Calculated properties

With transition-state theory on RPBE//r2SCAN+rVV10, we obtain for the etch step (*O)3SiF + CF4(g) → (*O)2SiF2 + *OCF3 (CF4 breaking the Si-O back bond) on a-SiO2 surface with OH coverage of 4.1 nm⁻² (at the Si that starts bonded to F at 1.56, O at 1.61, O at 1.62 and O at 1.63 Å, whose 1.63 Å bond breaks, 1.45 nm² cell) (remark: r2SCAN+rVV10 missed its lab check on barriers; one patch of a glass that a learned potential made; one site of one small amorphous model; the surface is metastable, as it has a lower form) a log10 of the elementary-step rate per free surface site in s⁻¹ from the gas at p = 1 Torr and T = 25 °C of -54.9, a log10 of the elementary-step rate per free surface site in s⁻¹ from the gas at p = 1 Torr and T = 250 °C of -30.4 and a log10 of the elementary-step rate per free surface site in s⁻¹ from the gas at p = 1 Torr and T = 600 °C of -17.1.
With transition-state theory on ωB97M-V//r2SCAN+rVV10 with a CCSD(T) cluster correction, we obtain for the reaction SnH4(g) → SnH3* + H* (dissociative adsorption; SnH3 goes to the Ge atom and H to the Si atom) at the two atoms of one dimer (bare Si and bare Ge) on otherwise H-covered Si(001)-2×1 (2.36 nm² cell) (remark: r2SCAN+rVV10 missed its lab check on barriers) a common logarithm of the barrier-crossing frequency per free site, in s⁻¹, from the gas at 1 Torr and 1000 °C of 4.2, a log10 k (s⁻¹) for barrier crossing from the adsorbed state, 400 °C of 11.4, a log10 k (s⁻¹) for barrier crossing from the adsorbed state, 600 °C of 11.6, a log10 k (s⁻¹) for barrier crossing from the adsorbed state, 800 °C of 11.7 and a log10 k (s⁻¹) for barrier crossing from the adsorbed state, 1000 °C of 11.8.